DFT results

- D022 InPd3, gold at the palladium position (Au_{Pd}) (site 1 of 2), site fraction 1/24: r²SCAN+rVV10 density of states N(E) averaged over approximately EF ± 0.4 eV 0.423 states/eV per atom
- NiPd6Sn in P4/mmm, #123: LAK (remark: doubtful: the average over energy may be far from the value at the Fermi level itself, and can even change the other way) density of states N(E) averaged over approximately EF ± 0.4 eV 1.274 states/eV per atom
- CoS6Ti3 in R-3, #148: r²SCAN+rVV10 density of states N(E) averaged over approximately EF ± 0.4 eV 0.507 states/eV per atom
- O2PbPd in Imma, #74, neutral lead vacancy defect (Vac_{Pb}), supercell size: 32 atoms: TM density of states N(E) averaged over approximately EF ± 0.4 eV 0.351 states/eV per atom
- Co3Si in P63/mmc, Mg substituting for Co, 1 in 18: DFT-r2SCAN density of states N(E) averaged over approximately EF ± 0.4 eV 1.071 states/eV per atom
- Al3LaPt4 in R-3m, #166: r²SCAN+SOC density of states N(E) averaged over approximately EF ± 0.4 eV 0.279 states/eV per atom
- cubic perovskite BaMoO3 in Pm-3m: TM density of states N(E) averaged over approximately EF ± 0.4 eV 0.419 states/eV per atom
- Cu4In in C2/c, #15: DFT-r2SCAN density of states N(E) averaged over approximately EF ± 0.4 eV 0.284 states/eV per atom
- PdAuO2 in P63/mmc, neutral Pd vacancy, 32-atom cell: rev-vdW-DF2 density of states N(E) averaged over approximately EF ± 0.4 eV 0.478 states/eV per atom
- 1T-Te2Zr in P-3m1, #164: r²SCAN+rVV10 density of states N(E) averaged over approximately EF ± 0.4 eV 0.236 states/eV per atom
- ZnPb3Se4 in Pm-3m: r²SCAN+SOC (remark: doubtful) density of states N(E) averaged over approximately EF ± 0.4 eV 0.195 states/eV per atom
- P2ScZr in R-3m, #166, neutral scandium vacancy defect (Vac_{Sc}), supercell size: 52 atoms: mBEEF density of states N(E) averaged over approximately EF ± 0.4 eV 0.307 states/eV per atom
- AlHf5Zn2 in Fmmm, #69: DFT (LDA) density of states N(E) averaged over approximately EF ± 0.4 eV 0.810 states/eV per atom
- PdTe2 in P-3m1: M11-L density of states N(E) averaged over approximately EF ± 0.4 eV 0.447 states/eV per atom
- AlBBi2Ga4N4 in Cm, #8: vdW-DF3-opt2 density of states N(E) averaged over approximately EF ± 0.4 eV 0.220 states/eV per atom
- Ti13Nb3 in Amm2, Mo substituting for Ti (site 1 of 7), 1 in 26: DFT-PBEsol density of states N(E) averaged over approximately EF ± 0.4 eV 1.512 states/eV per atom
- MoS2Se2Ti in P3m1, #156: DFT (LDA) density of states N(E) averaged over approximately EF ± 0.4 eV 0.298 states/eV per atom
- Fe3Ta2V in P63/mmc, #194, neutral iron vacancy defect (Va_{Fe}), supercell size: 36 atoms: vdW-DF2 density of states N(E) averaged over approximately EF ± 0.4 eV 1.381 states/eV per atom, spin polarization P close to the Fermi level -6.76 %, total magnetization of the cell 14.17 μB, largest local magnetic moment (spin contribution) 1.300 μB
- TbB12 in Fm-3m: DFT-r2SCAN density of states N(E) averaged over approximately EF ± 0.4 eV 0.272 states/eV per atom, largest local magnetic moment (spin contribution) 6.045 μB
- CSc5Se4 in I4/m, #87, neutral scandium vacancy defect (Vac_{Sc}) (6-fold site), supercell size: 30 atoms: DFT-PBEsol density of states N(E) averaged over approximately EF ± 0.4 eV 0.428 states/eV per atom
- Hf2InPd3 in P-3m1, #164: WC density of states N(E) averaged over approximately EF ± 0.4 eV 0.633 states/eV per atom
- Zr2NbSe6, As substituting for Se (next to 1 Nb and 2 Zr) in a sheet, 1 in 18: r²SCAN+D3(BJ)-ATM (remark: doubtful) density of states N(E) averaged over approximately EF ± 0.4 eV 0.336 states/eV per atom
- HfPdZn4 in P6/mmm, #191, cadmium at the zinc position (Cd_{Zn}), site fraction 1/24: DFT-PBEsol density of states N(E) averaged over approximately EF ± 0.4 eV 0.342 states/eV per atom
- AlCaGa3 in I4mm, #107, cadmium at the aluminum position (Cd_{Al}), site fraction 1/9: DFT-HSE06 density of states N(E) averaged over approximately EF ± 0.4 eV 0.216 states/eV per atom